Computed values

When the reaction Mo(MeCp)(CO)2(NO) → O* + C8H7MoNO2* (Mo(MeCp)(CO)2(NO) = dicarbonyl(methylcyclopentadienyl)(nitrosyl)molybdenum) at a full inhibitor layer of butanethiol (bound by BuSH → C4H9S* + ½ H2; 5.6 per nm²), less one molecule per cell, on bare TiN(100) (1.78 nm² cell) is calculated with r2SCAN+rVV10 (remark: an unconfirmed saddle; the reference layer relaxed to a lower form), the reacting N-O distance at the transition state is 1.77 Å, the reacting N-Ti distance at the transition state is 1.84 Å and the reacting O-Ti distance at the transition state is 2.20 Å.

When the reaction Mo(MeCp)(CO)2(NO) → O* + C8H7MoNO2* (Mo(MeCp)(CO)2(NO) = dicarbonyl(methylcyclopentadienyl)(nitrosyl)molybdenum) at a full inhibitor layer of acetylacetone (enol) (bound by Hacac → C5H7O2* + ½ H2; 3.3 per nm²) on clean Mo(110) (1.54 nm² cell) is calculated with r2SCAN+rVV10 (remark: the inhibitors move aside, over an unknown barrier), the reacting N-O distance at the transition state is 1.73 Å, the reacting N-Mo distance at the transition state is 2.25 Å and the reacting O-Mo distance at the transition state is 1.96 Å.